Ni2In-type Mn2Sn in P63/mmc; revPBE (remark: doubtful); density of electronic states g(E) within roughly 0.2 eV on either side of the Fermi level: 0.706 states/eV per atom